Calculated properties

bare Ta(110), reaction F* + H* → HF (ligand's removal by adsorbed hydrogen; following HF → F* + H*), 1.23 nm² cell by r2SCAN+rVV10 => R(H-F) in the transition-state geometry, new bond 1.07 Å, TS bond length r(H–Ta), shortest of 3 bonds broken in the reaction 2.24 Å, TS bond length r(H–Ta), longest of 3 bonds broken in the reaction 2.79 Å, TS bond length r(F–Ta), shortest of 3 bonds broken in the reaction 3.50 Å, TS bond length r(F–Ta), longest of 3 bonds broken in the reaction 5.50 Å, lower bound on the size of the imaginary frequency along the reaction coordinate at the TS 384 cm-1